{"compound": "Cu2CdGeTeS3", "space_group": "Cm", "system": "Al_Ge defect", "method": "HSE", "transition level ε(0/-) measured from the VBM [eV]": 0.05, "transition level ε(0/-) measured down from the CBM [eV]": 1.15}
{"compound": "KInBr4", "space_group": "Pnna", "system": "interstitial H", "method": "DD-RSH-CAM", "transition level ε(+/-) measured from the VBM [eV]": 3.86, "transition level ε(+/-) measured down from the CBM [eV]": 2.04}
{"compound": "CdInPS(11-20) slab", "space_group": "R3m", "system": "top layer CdInPS, then CdInPS, from the bulk band edges", "method": "HSE", "E_vac − E_VBM [eV]": 5.88}
{"compound": "K3Na2SnP3", "space_group": "Cmce", "system": "V_Na defect, defect on 8d at 0.08, 0, 0, under the growth conditions where it forms most easily", "method": "r2SCAN+rVV10 with HSE06 band edges", "remark": "further charges may be stable", "defect formation energy at mid-gap [eV]": 0.93}
{"compound": "SbO2F", "space_group": "Cc", "system": "Si on Sb's site", "method": "HSE", "transition level ε(+/-) measured from the VBM [eV]": 1.26, "transition level ε(+/-) measured down from the CBM [eV]": 1.97}
{"compound": "AuIn4S3(001) slab", "space_group": "Pmmn", "system": "top layer In, then Au", "method": "r2SCAN+rVV10", "direction-averaged surface stress (tensile positive) [N/m]": -0.5}
{"compound": "columbite-type nickel metavanadate", "method": "r2SCAN+U", "minimum vanadium–oxygen bond distance d_min [angstrom]": 1.68, "minimum nickel–oxygen bond distance d_min [angstrom]": 2.02}
{"compound": "wurtzite GaP", "space_group": "P63mc", "system": "Sn on Ga's site", "method": "HSE", "remark": "further charges may be stable", "transition level ε(+/-) measured from the VBM [eV]": 2.04, "transition level ε(+/-) measured down from the CBM [eV]": 0.13}